First-principles data

## the reaction CHCHCHCHC* → CHCHCHC* + CH* on Si-terminated C54-TiSi2(111)
rev-vdW-DF2 results
remark: not checked against measurements; the surface itself rearranges
reaction energy with each species adsorbed separately: 0.10 eV